formula  symmetry  functional  calculated minimum direct band gap [eV]  renormalisation factor Z at the valence-band maximum  quasiparticle weight at the conduction band minimum  calculated band gap including spin-orbit coupling [eV]  calculated spin-orbit-corrected direct band-gap energy [eV]
Ba3Sr4O7 (barium strontium oxide)  Immm, no. 71  GW (G0W0 from r2SCAN)  4.53  0.76  0.84  4.45  4.47